At the DFT (r2SCAN) level, Mg4ZrAu5 in P4/mmm, #123 shows a bare plasma frequency ωpl of 6.55 eV, an rms electron group velocity at EF of 9.51 ×10⁵ m/s, a ρ0λ product of 11.3 ×10⁻¹⁶ Ω m², a min. plasma freq. of 5.43 eV, a maximum plasma frequency of 7.04 eV and a resistivity–mean free path product along the best axis of 9.75 ×10⁻¹⁶ Ω m².
According to r²SCAN+rVV10, LiAg2LaCl6 in R3, #146 has a theoretical bandgap energy of 3.3 eV.